{"formula": "Be2BPN4", "sg": "Pc", "xc": "r²SCAN", "bulk modulus [GPa]": 272}
{"formula": "Sb2O3(SO4)2", "sg": "R32", "xc": "r²SCAN+rVV10", "bulk modulus [GPa]": 48}
{"formula": "Be18Zr19Te18", "sg": "Pmm2", "xc": "r²SCAN+rVV10", "bulk modulus [GPa]": 56}
{"formula": "CaMgCd2Te4", "sg": "I-4", "xc": "r²SCAN", "bulk modulus [GPa]": 35}
{"formula": "LiZnBe3AsTe3", "sg": "P3m1", "xc": "r²SCAN", "bulk modulus [GPa]": 50}
{"formula": "iron antimonate", "sg": "I41md", "xc": "r²SCAN+U", "bulk modulus [GPa]": 206}
{"formula": "V3Ni9Cu3Zn", "sg": "P21/m", "xc": "r²SCAN", "bulk modulus [GPa]": 211}
{"formula": "CaLaMgPN4", "sg": "I-4", "xc": "r²SCAN", "bulk modulus [GPa]": 133}
{"formula": "W3Te2Se4", "sg": "C2/c", "xc": "r²SCAN+rVV10", "bulk modulus [GPa]": 45}
{"formula": "LiY9C6", "sg": "P-31m", "xc": "r²SCAN", "bulk modulus [GPa]": 46}
{"formula": "CsHf2Te3Se", "sg": "R-3m", "xc": "r²SCAN+rVV10", "bulk modulus [GPa]": 28}
{"formula": "Mg4MnNbN6", "sg": "C2", "xc": "r²SCAN", "bulk modulus [GPa]": 185}
{"formula": "TeSe2", "sg": "C2", "xc": "r²SCAN", "bulk modulus [GPa]": 15}
{"formula": "NaTiS4", "sg": "P21/c", "xc": "r²SCAN+rVV10", "bulk modulus [GPa]": 30}
{"formula": "KSr2Ni2Ir4Si4As2", "sg": "I4/mmm", "xc": "r²SCAN", "bulk modulus [GPa]": 72}
{"formula": "Pd3B", "sg": "Pnma", "xc": "r²SCAN", "bulk modulus [GPa]": 191}